rhombohedral InGaScAlO6 in R3, +1% strain along the [0001] axis, no transverse cell relaxation by DFT (LDA) -> me* 0.35 m_0
In5Ga3Se6S2 in P3m1, +1.6% uniaxial strain along [0001] by PBE+D3(BJ) -> me* 0.11 m_0
orthorhombic MgZnBr4 in Cmmm by DFT-PBE -> me* 0.28 m_0
GaAlP2 in R3m, +1.5% uniaxial strain along [1-100] by DFT-PBE (remark: doubtful) -> me* 0.32 m_0
spinel Y2CdS4 in Fd-3m by DFT (LDA) -> me* 0.21 m_0
CsRbAgAsCl6 in F-43m, on the lattice of CsRbAgSbCl6 by DFT-PBEsol -> me* 0.33 m_0
cubic TiSiO4 in F-43m by DFT-PBE -> me* 3.79 m_0
tetragonal ZrWO5 in I4mm by DFT-PBE -> me* 0.43 m_0
rhombohedral Y4Ti3SnO14 in R-3m, +3% shear, axes [1-100] and [11-20] by DFT-r2SCAN (remark: doubtful) -> me* 1.58 m_0
trigonal ScCu2InO4 in P-3m1 by mBJ -> me* 0.61 m_0
In4Se3S in P3m1 by rev-vdW-DF2 (remark: doubtful: the gap is so narrow that the bands may be inverted) -> me* 0.06 m_0
tetragonal SiGe5N8 in I-4, +0.75% isotropic strain within the (001) plane by DFT-PBE -> me* 0.24 m_0